Computed values

r2SCAN gives bismuth on the tellurium site (Bi(Te)) in HfCu2Rb2Te4 (C222) (1 in 16) an energy of substitution of 2.03 eV.
PBEsol predicts that Mg5Se4Te (I-4m2) has a formation energy per atom of -1.13 eV per atom.
DD-RSH-CAM gives MgO (P3m1) a calculated width of the largest electronic gap close to EF of 7.468 eV and a calculated E_LUMO − E_HOMO of 7.468 eV. In experiments on MgO (rock salt, Fm-3m), the band gap is 7.7 eV.
r2SCAN+D3(BJ) predicts that potassium on the cesium site (K(Cs)) in TaCs2Br2I4 (C2/m) (1 in 8) has an energy of substitution of 0.46 eV.
PBEsol predicts that RbCdSbBr2Cl4 (C2) has a formation energy per atom of -1.20 eV per atom.
PBEsol gives the (010) surface of InTl4I5 (Immm) (10.3 Å film) a calculated energy gap of 1.86 eV.
HISS predicts that RuH (Fm-3m) has a DOS near EF (about ±0.2 eV) of 0.406 states/eV per atom and an average vF of 7.921 10⁵ m/s.
HSE06 gives Pb4MgS4Se (Cm) a lattice constant a of 7.165 Å, a b-axis length of 12.41 Å and a c lattice constant of 17.26 Å.
HSE06 gives calcium on the zinc site (Ca(Zn)) in rock-salt ZnO (Fm-3m) (1 in 27) a calculated width of the largest electronic gap close to EF of 2.771 eV and a calculated E_LUMO − E_HOMO of 2.771 eV. Experimentally, undoped ZnO (P63mc) has a band gap of 3.3 eV (298 K).
SevenNet-l3i5 (machine-learned potential) gives SrTe (P6_3/mmc) a bulk modulus B of 30 GPa. Measurements on SrTe (Fm-3m) find a bulk modulus of 40 GPa.
evGW0@r2SCAN gives BiInTlLaSe4 (P2/m) a calculated energy gap of 0.66 eV.
r2SCAN gives scandium on the cadmium site (Sc(Cd)) in zinc-blende CdSe (F-43m) (1 in 16) a lattice constant a of 6.154 Å and a volume change per atom of 1.026 %.
HSE03 gives the (100) surface of Zn2MgSe3 (I-4m2) (4.0 Å film) an ionization energy of 6.53 eV.
PBEsol predicts that AgY5Se4 (C2/m) has a formation energy per atom of -1.55 eV per atom.
HSE12s predicts that a slab cut parallel to the (10-10) plane of GaRhLa (about 12 Å thick (on the ordered crystal's own axes)) has a DOS near EF (about ±0.2 eV) of 0.621 states/eV per atom.
PBEsol gives neutral titanium on the scandium site (Ti(Sc)) in Pd2TiSc (P4/mmm) (32-atom cell, from the pure elements) a defect formation enthalpy ΔHf of 0.88 eV.
HSE06 gives Zn2Pt7Sr3 (C2/m) a DOS near EF (about ±0.4 eV) of 0.350 states/eV per atom.
r2SCAN+D3(BJ) predicts that gallium on the zinc site (Ga(Zn)) (site 3 of 4) in Zn4BeTe5 (R3m) (1 in 16) has an energy of substitution of 1.43 eV.
MACE-MPA-0 (machine-learned potential) predicts that a neutral Rb vacancy (6-fold site) in Rb3NaRu2O8 (P-3m1) (42-atom cell, from the pure elements) has a defect formation enthalpy ΔHf of 2.60 eV.
r2SCAN predicts that InPO4 (I4_1/amd) has a lattice constant a of 6.690 Å and a c lattice constant of 5.902 Å.
SG4 predicts that Y2BiO2 (I4/mmm) has a DOS near EF (about ±0.4 eV) of 0.122 states/eV per atom.
r2SCAN gives HgSn2PbTe4 (P2/m) a lattice constant a of 7.790 Å, a b-axis length of 4.470 Å, a c lattice constant of 7.816 Å and a conventional unit-cell parameter β of 110.3 deg.
LDA gives aluminum on the silicon site (Al(Si)) (site 2 of 3) in SrSi6 (Cmcm) (1 in 36) (remark: doubtful: it includes the strain energy of another functional's geometry) an energy of substitution of -0.07 eV.
MS1 predicts that ordered LiAl0.5Ga0.5Te1.25Se0.75 (P1) (remark: doubtful: it includes the strain energy of another functional's geometry) has a formation energy per atom of -0.86 eV per atom.
r2SCAN gives the (101) surface of Nb5WMn4 (P4/mmm) (12.0 Å film) a net spin moment of 0.37 μ_B/atom.
HSE06 gives the (001) surface of InCu2 (Cmcm) (6.4 Å film) (remark: doubtful) a DOS near EF (about ±0.2 eV) of 0.410 states/eV per atom.
SOGGA gives tungsten on the zirconium site (W(Zr)) (15-fold site) in AlZr3N (Cmcm) (1 in 18) an energy of substitution of 1.66 eV.
r2SCAN+D4 predicts that a free-standing 2D crystal of Bi3Sb3S2Te7 (P1) (1 layer) (remark: doubtful: it includes the strain energy of another functional's geometry) has a formation energy per atom of -0.16 eV per atom.
r2SCAN predicts that Pt2Ge (Pnma) has a V/N of 15.7 Å³/atom.
rMS-RPBEl predicts that the (11-20) surface of LaBaTe2 (R-3m) (9.3 Å film) has a calculated energy gap of 0.00 eV.
r2SCAN+SOC gives Au2Sr2Ge3 (P2_1/m) a DOS near EF (about ±0.4 eV) of 0.312 states/eV per atom.
SOGGA11 predicts that A15 AuTa3 has a DOS near EF (about ±0.4 eV) of 1.093 states/eV per atom.